r²SCAN gives an O atom (bonded to 1 In and 2 Ga; 2.67 Å from the defect) at an O vacancy (charge 0; the missing O was bonded to 2 In and 1 Ga; nearest metals Ga at 1.5 Å, In at 1.7 Å, In at 2.5 Å, Ga at 2.8 Å and Zn at 3.1 Å) in amorphous In-Ga-Zn oxide (In:Ga:Zn = 2:3:1) (remark: not checked against measurements; a learned potential made the glass; with the core hole its sign may differ) an initial-state O 1s binding-energy shift (relative to its element's mean in the defect-free film) of 0.40 eV and an initial-state O 1s binding-energy shift (relative to the same atom without the defect) of -0.10 eV.

r²SCAN predicts that an O atom (bonded to 3 Ga; 2.43 Å from the defect) at an O vacancy holding one H (charge -1; as H on metal; the missing O was bonded to 1 In and 2 Ga; nearest metals Ga at 1.7 Å, In at 1.8 Å, Ga at 2.2 Å, Ga at 3.2 Å and Ga at 3.3 Å) in amorphous indium gallium oxide with an atomic In:Ga ratio of 1:5 (remark: not checked against measurements; a learned potential made the glass; metals trap two of the electrons, and in HSE06 such forms are almost never as stable as charge +1; without the cell's charged background, about 0.2 eV higher per unit of positive charge; with the core hole its sign may differ) has an initial-state O 1s binding-energy shift (relative to its element's mean in the defect-free film) of -0.01 eV and an initial-state O 1s binding-energy shift (relative to the same atom without the defect) of -0.17 eV.

r²SCAN predicts that an O atom (bonded to 2 In and 2 Ga; 2.17 Å from the defect) at an O vacancy (charge +2; the missing O was bonded to 1 In and 2 Ga; nearest metals Ga at 2.1 Å, Ga at 2.2 Å, In at 2.3 Å, Ga at 3.2 Å and In at 3.5 Å) in amorphous indium gallium oxide with an atomic In:Ga ratio of 2:1 (remark: not checked against measurements; a learned potential made the glass; without the cell's charged background, about 0.2 eV higher per unit of positive charge; with the core hole its sign may differ) has an initial-state O 1s binding-energy shift (relative to its element's mean in the defect-free film) of 1.00 eV and an initial-state O 1s binding-energy shift (relative to the same atom without the defect) of 0.92 eV.

r²SCAN predicts that an O atom (bonded to 1 In and 2 Ga; 3.92 Å from the defect) at an O vacancy with one H 3.6 Å away (charge -1; as H on metal; the missing O was bonded to 2 In and 1 Zn; the metals nearest to the vacant site are In at 1.6 Å, In at 2.1 Å, In at 2.2 Å, Zn at 2.6 Å and Zn at 3.1 Å) in a-In–Ga–Zn–O with cation ratio In:Ga:Zn = 3:1:1 (remark: not checked against measurements; a learned potential made the glass; it may ionize in a larger cell; metals trap two of the electrons, and in HSE06 such forms are almost never as stable as charge +1; without the cell's charged background, about 0.2 eV higher per unit of positive charge; with the core hole its sign may differ) has an initial-state O 1s binding-energy shift (relative to its element's mean in the defect-free film) of -0.41 eV and an initial-state O 1s binding-energy shift (relative to the same atom without the defect) of -0.14 eV.

r²SCAN gives an O atom (bonded to 3 Ga; 2.99 Å from the defect) at an O vacancy holding one H (charge +1; as H on metal; the missing O was bonded to 2 Ga and 1 Zn; nearest metals Ga at 1.7 Å, Zn at 3.0 Å, Ga at 3.0 Å, Ga at 3.2 Å and Ga at 3.5 Å) in amorphous gallium zinc oxide with an atomic Ga:Zn ratio of 2:1 (remark: not checked against measurements; a learned potential made the glass; includes a lasting rearrangement of the glass; without the cell's charged background, about 0.2 eV higher per unit of positive charge; with the core hole its sign may differ) an initial-state O 1s binding-energy shift (relative to its element's mean in the defect-free film) of 0.25 eV and an initial-state O 1s binding-energy shift (relative to the same atom without the defect) of -0.16 eV.

r²SCAN gives an O atom (bonded to 2 Ga and 2 Zn; 2.62 Å from the defect) at an O vacancy (charge +2; the missing O was bonded to 2 Ga and 1 Zn; nearest metals Ga at 1.6 Å, Ga at 2.0 Å, Zn at 2.0 Å, Zn at 3.0 Å and Zn at 3.4 Å) in amorphous gallium zinc oxide with an atomic Ga:Zn ratio of 1:1 (remark: not checked against measurements; a learned potential made the glass; includes a lasting rearrangement of the glass; without the cell's charged background, about 0.2 eV higher per unit of positive charge; with the core hole its sign may differ) an initial-state O 1s binding-energy shift (relative to its element's mean in the defect-free film) of -0.10 eV and an initial-state O 1s binding-energy shift (relative to the same atom without the defect) of -0.31 eV.

r²SCAN gives an O atom (bonded to 2 In and 2 Zn; 2.48 Å from the defect) at an O vacancy holding one H (charge +1; as H on metal; the missing O was bonded to 2 In and 2 Zn; nearest metals In at 1.9 Å, Zn at 2.0 Å, Zn at 2.2 Å, In at 3.0 Å and Ga at 3.0 Å) in a-In–Ga–Zn–O with cation ratio In:Ga:Zn = 1:1:4 (remark: not checked against measurements; a learned potential made the glass; without the cell's charged background, about 0.2 eV higher per unit of positive charge; with the core hole its sign may differ) an initial-state O 1s binding-energy shift (relative to its element's mean in the defect-free film) of -0.29 eV and an initial-state O 1s binding-energy shift (relative to the same atom without the defect) of 0.36 eV.

r²SCAN predicts that an O atom (bonded to 2 Ga and 1 Zn; 3.35 Å from the defect) at an O vacancy (charge 0; the missing O was bonded to 1 In, 2 Ga and 1 Zn; nearest metals Ga at 1.5 Å, Zn at 1.7 Å, Ga at 2.3 Å, In at 2.3 Å and Ga at 3.5 Å) in a-In–Ga–Zn–O with cation ratio In:Ga:Zn = 1:4:1 (remark: not checked against measurements; a learned potential made the glass; with the core hole its sign may differ) has an initial-state O 1s binding-energy shift (relative to its element's mean in the defect-free film) of -0.54 eV and an initial-state O 1s binding-energy shift (relative to the same atom without the defect) of -0.02 eV.

r²SCAN predicts that an O atom (bonded to 1 In and 3 Zn; 2.96 Å from the defect) at an O vacancy holding one H (charge -1; as H on metal; the missing O was bonded to 3 In; nearest metals In at 1.7 Å, In at 1.8 Å, In at 2.2 Å, Zn at 3.1 Å and In at 3.2 Å) in am-InGaZnO₄ (remark: not checked against measurements; a learned potential made the glass; it may ionize in a larger cell; metals trap two of the electrons, and in HSE06 such forms are almost never as stable as charge +1; without the cell's charged background, about 0.2 eV higher per unit of positive charge; with the core hole its sign may differ) has an initial-state O 1s binding-energy shift (relative to its element's mean in the defect-free film) of 0.04 eV and an initial-state O 1s binding-energy shift (relative to the same atom without the defect) of -0.16 eV.

r²SCAN predicts that an O atom (bonded to 2 In and 2 Ga; 2.48 Å from the defect) at an O vacancy holding one H (charge -1; as H on metal; the missing O was bonded to 1 In and 2 Ga; nearest metals Ga at 1.5 Å, In at 1.6 Å, Ga at 2.3 Å, Ga at 3.3 Å and In at 3.4 Å) in amorphous indium gallium oxide with an atomic In:Ga ratio of 1:2 (remark: not checked against measurements; a learned potential made the glass; metals trap two of the electrons, and in HSE06 such forms are almost never as stable as charge +1; without the cell's charged background, about 0.2 eV higher per unit of positive charge; with the core hole its sign may differ) has an initial-state O 1s binding-energy shift (relative to its element's mean in the defect-free film) of -0.36 eV and an initial-state O 1s binding-energy shift (relative to the same atom without the defect) of -0.19 eV.

r²SCAN predicts that an O atom (bonded to 4 In; 3.64 Å from the defect) at an O vacancy with one H 2.3 Å away (charge -1; as H on metal; the missing O was bonded to 4 In; the metals nearest to the vacant site are Ga at 1.6 Å, In at 2.2 Å, In at 2.3 Å, In at 2.6 Å and In at 3.7 Å) in amorphous indium gallium oxide with an atomic In:Ga ratio of 3:1 (remark: not checked against measurements; a learned potential made the glass; it may ionize in a larger cell; metals trap two of the electrons, and in HSE06 such forms are almost never as stable as charge +1; without the cell's charged background, about 0.2 eV higher per unit of positive charge; with the core hole its sign may differ) has an initial-state O 1s binding-energy shift (relative to its element's mean in the defect-free film) of 0.21 eV and an initial-state O 1s binding-energy shift (relative to the same atom without the defect) of -0.20 eV.

r²SCAN predicts that an O atom (bonded to 1 In and 2 Ga; 2.82 Å from the defect) at interstitial H (charge +1; as a hydroxyl; nearest metals Ga at 2.3 Å, Ga at 2.4 Å, Ga at 2.7 Å, Ga at 2.8 Å and In at 2.9 Å) in amorphous In-Ga oxide (In:Ga = 1:1) (remark: not checked against measurements; a learned potential made the glass; without the cell's charged background, about 0.2 eV higher per unit of positive charge; with the core hole its sign may differ) has an initial-state O 1s binding-energy shift (relative to its element's mean in the defect-free film) of 0.67 eV and an initial-state O 1s binding-energy shift (relative to the same atom without the defect) of 0.23 eV.